Computed values

| Crystal | Space group | Case | Theory | Band gap in the paramagnetic state (frontier-band DMFT) [eV] | Long-lived local moment along one axis from paramagnetic DMFT on the frontier bands [Bohr magnetons] |
|---|---|---|---|---|---|
| CaMoO3 | Pbcm | bands: r2scan, kelvin: 600 | r2SCAN+DMFT on the frontier bands at 600 K, paramagnetic | 0.0 | 0.9 |
| ordered Sr0.5Ca0.5VO3 | Pmc21 | bands: r2scan, kelvin: 600 | r2SCAN+DMFT on the frontier bands at 600 K, paramagnetic | 0.0 | 0.3 |